a-InGaZnO4, Zn atom (bonded to 4 O; 3.82 Å from the defect) at an O vacancy (charge +2; the missing O was bonded to 3 In and 1 Zn; nearest metals In at 2.2 Å, Zn at 2.3 Å, In at 2.4 Å, In at 2.6 Å and Ga at 3.1 Å)
functional: DFT-r2SCAN
remark: such values missed their lab check; a learned potential made the glass
C_Q (e²qQ/h) of ⁶⁷Zn: -19.8 MHz
EFG tensor asymmetry: 0.82

amorphous In-Ga-Zn oxide (In:Ga:Zn = 1:1:2), Zn atom (bonded to 4 O at 1.90 to 2.09 Å), defect-free, quenched sample 3
functional: HSE06 on r2SCAN geometries
remark: such values missed their lab check; a learned potential made the glass
C_Q (e²qQ/h) of ⁶⁷Zn: 28.2 MHz

a-InGaZnO (In:Ga:Zn = 5:1:3), Zn atom (bonded to 4 O; 2.98 Å from the defect) at an O vacancy (charge +2; the missing O was bonded to 2 In and 2 Zn; nearest metals In at 2.4 Å, Zn at 2.5 Å, Zn at 2.5 Å, In at 2.7 Å and Zn at 3.0 Å)
functional: DFT-r2SCAN
remark: such values missed their lab check; a learned potential made the glass
C_Q (e²qQ/h) of ⁶⁷Zn: 15.3 MHz
EFG tensor asymmetry: 0.23

amorphous indium-zinc oxide (1:3 In:Zn), Zn atom (bonded to 4 O; 3.52 Å from the defect) at an O vacancy holding one H (charge -1; as H on metal; the missing O was bonded to 1 In and 3 Zn; nearest metals Zn at 1.5 Å, Zn at 1.8 Å, In at 2.0 Å, Zn at 2.5 Å and Zn at 3.1 Å)
functional: DFT-r2SCAN
remark: such values missed their lab check; a learned potential made the glass; it may ionize in a larger cell; metals trap two of the electrons, and in HSE06 such forms are almost never as stable as charge +1
C_Q (e²qQ/h) of ⁶⁷Zn: 46.1 MHz
EFG tensor asymmetry: 0.09

amorphous In-Zn oxide (In:Zn = 1:1), Zn atom (bonded to 4 O; 3.46 Å from the defect) at an O vacancy holding one H (charge +1; as H on metal; the missing O was bonded to 3 In and 1 Zn; nearest metals Zn at 2.0 Å, In at 2.2 Å, In at 2.2 Å, In at 2.7 Å and Zn at 3.3 Å)
functional: LAK on r2SCAN geometries
remark: such values missed their lab check; a learned potential made the glass
C_Q (e²qQ/h) of ⁶⁷Zn: 11.1 MHz

amorphous indium-zinc oxide (1:5 In:Zn), Zn atom (bonded to 4 O; 2.50 Å from the defect) at an O vacancy holding two H (charge +2; as one H on metal and a hydroxyl; the missing O was bonded to 1 In and 3 Zn; nearest metals Zn at 1.9 Å, Zn at 2.2 Å, In at 2.3 Å, Zn at 2.8 Å and Zn at 3.1 Å)
functional: LAK on r2SCAN geometries
remark: such values missed their lab check; a learned potential made the glass
C_Q (e²qQ/h) of ⁶⁷Zn: -21.3 MHz

amorphous In-Ga-Zn oxide (In:Ga:Zn = 1:3:2), Zn atom (bonded to 4 O; 3.07 Å from the defect) at an O vacancy holding two H (charge +2; as one H on metal and a hydroxyl; the missing O was bonded to 1 In, 1 Ga and 2 Zn; nearest metals Ga at 1.7 Å, Zn at 2.1 Å, Zn at 2.3 Å, In at 2.8 Å and Ga at 3.5 Å)
functional: DFT-r2SCAN
remark: such values missed their lab check; a learned potential made the glass
C_Q (e²qQ/h) of ⁶⁷Zn: 32.8 MHz
EFG tensor asymmetry: 0.65

amorphous gallium-zinc oxide (1:5 Ga:Zn), Zn atom (bonded to 4 O; 3.21 Å from the defect) at interstitial H (charge -1; as H on metal; nearest metals Zn at 1.6 Å, Zn at 1.7 Å, Zn at 3.2 Å, Zn at 3.2 Å and Zn at 3.2 Å)
functional: HSE06 on r2SCAN geometries
remark: such values missed their lab check; a learned potential made the glass; usually not the lowest form at this charge
C_Q (e²qQ/h) of ⁶⁷Zn: 19.8 MHz